Simulation summary

## CNb$_{2}$Si (space group Pmmn), at 12 GPa
PW91 results
computed band gap: 0.00 eV

## InGaAl2O6 (space group R3)
WC results
remark: doubtful: it includes the strain energy of another functional's geometry
formation energy: -2.43 eV per atom

## NbO$_{4}$Ti (space group Pmn2$_{1}$)
PBE results
remark: doubtful: it includes the strain energy of another functional's geometry
formation energy: -2.85 eV per atom

## Ru$_{3}$W (space group R$\bar{3}$m)
r2SCAN+rVV10 results
density of states within about 0.2 eV of the Fermi level: 1.424 states/eV per atom
mean Fermi velocity: 3.290 10⁵ m/s